## low-density a-InGaZnO<sub>4</sub> (ρ = 5.24 g/cm³), O atom (bonded to 2 In and 1 Zn; 3.58 Å from the defect) at an O vacancy holding one H (charge +1; as H on metal; the missing O was bonded to 2 In and 2 Zn; nearest metals In at 2.0 Å, Zn at 2.2 Å, In at 2.2 Å, Zn at 2.3 Å and Ga at 3.4 Å)
r2SCAN results
remark: such values missed their lab check; a learned potential made the glass
C_Q(¹⁷O): 5.05 MHz
EFG tensor asymmetry: 0.32